Computed values

Formula & Space group & Case & Functional & Remark & Result \\
\hline
clean diamond(100)-(2×1) surface with symmetric dimers & - & surface C atom (bonded to 3 C, and to C of the adsorbate; 0.1 Å above the adsorbate-free surface's top heavy atom; one of 2 alike) beside reacted acetylacetone (enol) (split into C5H7O2 (on C) and H (on C)), coverage 0.99 × 10¹⁴ cm⁻² & r2SCAN+rVV10 & other products may be lower & smallest bond length d(C–C) 1.52 Å; maximum C–C bond length 1.62 Å; carbon–carbon bond length to the adsorbed species 1.51 Å \\
zinc-blende ZnS & F$\bar{4}$3m, #216 & Ta$_\text{i}$ center & r2SCAN with HSE06 band edges & a lower state may be missing; a charge may not be stable; a further charge may be stable & highest thermodynamically stable charge state 5 e \\
sapphire (Al$_{2}$O$_{3}$) & - & In$_\text{Al}$ center, total spin moment of 0 μB in the 0 charge state and 1 μB in the -1 charge state & DD-r2SCAN & one charge is never the lowest (negative U) & acceptor ionization energy (0/-) 8.71 eV; E$_{c}$ − ε(0/-) 1.44 eV \\
vacant O site with NH introduced, near the interface of amorphous HfO$_{2}$ on amorphous InGaZn$_{4}$O$_{7}$ & - & in the amorphous HfO$_{2}$, 0.2 Å away from interface 1 & HSE06 & one site in one model; the defect moves or rebonds away from this site; a lower structure may be missing; the passivant doesn't stay bonded at the defect; includes a wider rearrangement of the stack; not checked against measurements & passivation reaction energy, atom exchange with N$_{2}$ and H$_{2}$ molecules, negative for an exothermic reaction, with the Fermi level at mid-gap of amorphous InGaZn$_{4}$O$_{7}$ 1.46 eV \\
reaction MoCl4(g) + 6 Si2Cl6(g) → MoSi2(s) + 10 SiCl4(g) & - & - & CCSD(T) with measured sublimation enthalpies and rev-vdW-DF2's formation energy of the solid & - & enthalpy change of the reaction at 298 K -6.38 eV \\
non-crystalline Ga$_{2}$O$_{3}$ & - & O atom (neighbours Ga at 1.86 Å (which has 4 O), Ga at 1.92 Å (3 O), Ga at 1.92 Å (5 O); 3.08 Å from the defect) at an O vacancy holding one H (charge -1; as H on metal; the missing O was bonded to 3 Ga; nearest metals Ga at 1.5 Å, Ga at 1.8 Å, Ga at 2.2 Å, Ga at 3.3 Å and Ga at 3.4 Å) & LAK on r2SCAN geometries & such values missed their lab check; a learned potential made the glass; metals trap two of the electrons & electric quadrupole coupling constant C_Q of the O-17 nucleus 4.74 MHz; EFG tensor asymmetry 0.50 \\
reaction Zr(CH3CH(CH2)CH3)CpCl2* → Zr(CH3C(CH2)CH3)CpCl2* + H* on Al-terminated D023-ZrAl3(110) & - & - & rev-vdW-DF2 & the barrier may be too low, as DFT didn't follow the whole path & carbon-hydrogen distance in the activated complex (bond being broken) 1.71 Å; ν$_{imag}$ of the transition state (magnitude, slab frozen) 495 cm-1; transition-state net Bader charge of the adsorbate -0.93 e; ΔE$_{ZPE}$‡ for the forward reaction -0.14 eV \\
amorphous indium zinc oxide with an atomic In:Zn ratio of 1:5 & - & Zn atom (bonded to 4 O; 2.68 Å from the defect) at interstitial H (charge -1; as a hydroxyl; nearest metals Zn at 2.4 Å, Zn at 2.6 Å, Zn at 2.7 Å, Zn at 2.9 Å and Zn at 3.0 Å) & r²SCAN & such values missed their lab check; a learned potential made the glass; it may ionize in a larger cell; metals trap two of the electrons, and in HSE06 such forms are almost never as stable as charge +1 & C_Q(⁶⁷Zn) 20.0 MHz; EFG tensor asymmetry 0.67 \\
aqueous-phase reaction Si(CF$_{3}$)(OH)$_{2}$-OSiH$_{3}$ + HF breaking the Si-O bond (cluster model of a low-k film or silane monolayer) & - & explicit solvation by 3 further H2O, 1 mol dm⁻³ etchant, by an associative mechanism & ωB97M-V/SMD//B3LYP-D4 & this method missed its lab check & maximum Gibbs energy rise from the reactants or any minimum to a later transition state at 25 °C 29.2 kJ/mol; per-bond log10 TST rate (rate in s⁻¹) for 1 M etchant at T = 25 °C 7.7; common logarithm of the per-bond second-order rate constant k$_{2}$ in L mol⁻¹ s⁻¹ (Eyring theory, 25 °C, infinite dilution) 7.7 \\
amorphous In-Ga-Zn-O (In:Ga:Zn = 2:3:1) & - & In atom (bonded to 5 O; 3.97 Å from the defect) at an O vacancy holding one H (charge -1; as H on metal; the missing O was bonded to 2 In, 1 Ga and 1 Zn; nearest metals In at 1.7 Å, Zn at 2.2 Å, Ga at 2.3 Å, In at 3.1 Å and Ga at 3.4 Å) & LAK on r2SCAN geometries & such values missed their lab check, which had only other elements; a learned potential made the glass; it may ionize in a larger cell; metals trap two of the electrons, and in HSE06 such forms are almost never as stable as charge +1; the sign means little, as η is near 1 & ¹¹⁵In NMR quadrupolar coupling parameter C_Q 216 MHz \\
amorphous gallium zinc oxide with an atomic Ga:Zn ratio of 1:2 & - & O atom (bonded to 1 Ga and 2 Zn; 3.64 Å from the defect) at an O vacancy (charge +2; the missing O was bonded to 1 Ga and 2 Zn; nearest metals Ga at 1.9 Å, Zn at 2.6 Å, Zn at 3.0 Å, Ga at 3.0 Å and Zn at 3.6 Å) & HSE06 on r2SCAN geometries & such values missed their lab check; a learned potential made the glass & electric quadrupole coupling constant C_Q of the O-17 nucleus 5.19 MHz \\
HfO$_{2}$ & Pca2$_{1}$, #29 & Sr$_\text{Hf}$-N$_\text{O}$ complex, ground-state structure at each charge state q & DD-r2SCAN & the supercell may bias an open shell's anisotropy; not checked against measurements & lowest principal value of the force dipole tensor at defect charge q = 0 (positive when it dilates the crystal) 18.6 eV; intermediate eigenvalue of the elastic dipole tensor in charge state 0 (positive for lattice expansion) 22.2 eV; elastic dipole tensor, max. principal value (q = 0, > 0 for expansion) 28.7 eV \\